Calculated properties

| Formula | Space group | Case | Theory | Remark | Result |
|---|---|---|---|---|---|
| Ir7Hg | Fm-3m | -1.5% biaxial strain in the (111) plane, other dimensions held | PET-MAD-S 1.6 (machine-learned potential) | - | ΔE vs. the undeformed cell 14.41 meV per atom; average in-plane normal stress (+ tensile, − compressive) -10.87 GPa |
| SnMg2F6 | P-62m | -0.5% uniaxial strain along [0001] | DFT-PBEsol | - | ΔE vs. the undeformed cell 0.169 meV per atom; uniaxial stress σ (positive in tension) -0.412 GPa |
| PbMgSn3Se2Te3 | Amm2 | +0.5% biaxial strain in the (001) plane | DFT-r2SCAN | doubtful | ΔE vs. the undeformed cell 0.516 meV per atom |
| AgNi8In3 | R3m | +0.5% biaxial strain in the (10-10) plane | PET-OMat-S (machine-learned potential) | - | ΔE vs. the undeformed cell 0.368 meV per atom; average in-plane normal stress (+ tensile, − compressive) 0.859 GPa |
| D1a WNi4 | - | +3% biaxial strain in the (110) plane, other dimensions held | PET-OMAD-S (machine-learned potential) | - | ΔE vs. the undeformed cell 31.69 meV per atom; average in-plane normal stress (+ tensile, − compressive) 13.90 GPa |
| NbW2Mo4 | C2/m | -0.8% uniaxial strain along [001] | DFT-PBEsol | doubtful | ΔE vs. the undeformed cell 1.061 meV per atom |
| HfSnO4 | Pmn21 | +3% uniaxial strain along [001], other dimensions held | DFT-r2SCAN | - | ΔE vs. the undeformed cell 8.545 meV per atom; uniaxial stress σ (positive in tension) 7.782 GPa |
| ilmenite-type ZnSnO3 | - | -1% uniaxial strain along [0001] | CHGNet 0.3.0 (machine-learned potential) | - | ΔE vs. the undeformed cell 0.346 meV per atom; uniaxial stress σ (positive in tension) -0.934 GPa |
| KClF6 | R-3m | +0.8% biaxial strain in the (11-20) plane | PET-MAD-S 1.6 (machine-learned potential) | - | ΔE vs. the undeformed cell 0.242 meV per atom; average in-plane normal stress (+ tensile, − compressive) 0.326 GPa |
| Pb6SSeTe4 | Cm | -2% biaxial strain in the (100) plane | DFT-PBEsol | - | ΔE vs. the undeformed cell 11.26 meV per atom; average in-plane normal stress (+ tensile, − compressive) -3.035 GPa |
| Sn2PtS3Se3 | P3m1 | -1% uniaxial strain along [1-100] | r2SCAN+D3(BJ) | - | ΔE vs. the undeformed cell 0.925 meV per atom; uniaxial stress σ (positive in tension) -1.262 GPa |
| HgIn4As4Se | R3m | +0.75% shear strain between [0001] and [1-100] | PET-OMat-S+D3(BJ) (machine-learned potential) | - | ΔE vs. the undeformed cell 0.078 meV per atom; tangential stress 0.131 GPa |
| ordered Cs0.5Rb0.5Ag3Te2 | C2/m | +0.8% uniaxial strain along [001] | DFT-PBEsol | - | ΔE vs. the undeformed cell 0.095 meV per atom; uniaxial stress σ (positive in tension) 0.109 GPa |
| Mg3Al2SiO8 | Cm | -0.5% biaxial strain in the (010) plane | DFT-r2SCAN | - | ΔE vs. the undeformed cell 0.555 meV per atom; average in-plane normal stress (+ tensile, − compressive) -1.481 GPa |
| chalcopyrite CuInSe2 | I-42d | +5.4% shear strain between [001] and [100] | DFT-PBEsol | - | ΔE vs. the undeformed cell 6.975 meV per atom; tangential stress 1.726 GPa |
| C10H6Cl2N2O4 | P-1 | +1% biaxial strain in the (001) plane | rVV10 | - | ΔE vs. the undeformed cell 0.169 meV per atom; average in-plane normal stress (+ tensile, − compressive) 0.232 GPa |